First-principles data

When the gas-phase dissociation In(O)H → InH + O is calculated with r²SCAN-D4//ωB97X-D3(BJ) (remark: not checked against measurements), the bond dissociation energy D_0 is 3.59 eV.
We ran B2GP-PLYP-D3(BJ)//ωB97X-D3(BJ) on the gas-phase dissociation InH2Et → InH2 + C2H5 (remark: not checked against measurements) and found that its bond dissociation energy D_0 is 2.48 eV.
When the reaction CF3CH2OCF2CHF2(g) → CHF2CF2OCHCF3(g) + H(g) (parent molecule: 1,1,2,2-tetrafluoroethyl 2,2,2-trifluoroethyl ether) is calculated with ωB97M-V//ωB97X-D3(BJ) (remark: not checked against measurements), the bond dissociation energy D_0 is 4.23 eV.
When the gas-phase dissociation NMe2Pr → nPr + NMe2 (parent molecule: N,N-dimethylpropylamine) is calculated with r²SCAN-D4//ωB97X-D3(BJ) (remark: not checked against measurements), the bond dissociation energy D_0 is 2.87 eV.
When the gas-phase dissociation iPrCpH → C8H11 (SMILES C[C](C)C1=CC=CC1) + H (parent molecule: 1-isopropylcyclopentadiene) is calculated with ωB97M-V//ωB97X-D3(BJ) (remark: not checked against measurements), the bond dissociation energy D_0 is 3.25 eV.
When the gas-phase dissociation Ir(C5Me5)(C2H4) → Ir(C2H4) + C5Me5 is calculated with ωB97M-V//ωB97X-D3(BJ) (remark: not checked against measurements), the bond dissociation energy D_0 is 4.03 eV.
We ran B2GP-PLYP-D3(BJ)//ωB97X-D3(BJ) on the gas-phase dissociation SeH(NMe2) → Se(NMe2) + H (remark: not checked against measurements) and found that its bond dissociation energy D_0 is 2.61 eV.
When the gas-phase dissociation GeMe3(NCO) → GeMe2(NCO) + CH3 is calculated with ωB97M-V//ωB97X-D3(BJ) (remark: not checked against measurements), the bond dissociation energy D_0 is 3.42 eV.
When the unimolecular gas-phase decomposition of SiF(OH) to SiF + OH is calculated with r²SCAN-D4//ωB97X-D3(BJ) (remark: not checked against measurements), the bond dissociation energy D_0 is 5.36 eV.
When the gas-phase dissociation InCl3(NMe3) → InCl2(NMe3) + Cl is calculated with ωB97M-V//ωB97X-D3(BJ) (remark: not checked against measurements), the bond dissociation energy D_0 is 4.12 eV.
When the gas-phase dissociation WPhF5 → WF5 + Ph is calculated with PBE0-D3(BJ)//ωB97X-D3(BJ) (remark: not checked against measurements), the bond dissociation energy D_0 is 2.46 eV.
When the gas-phase dissociation WOS → WO + S is calculated with r²SCAN-D4//ωB97X-D3(BJ) (remark: not checked against measurements; a ground state's spin is unsure), the bond dissociation energy D_0 is 5.40 eV.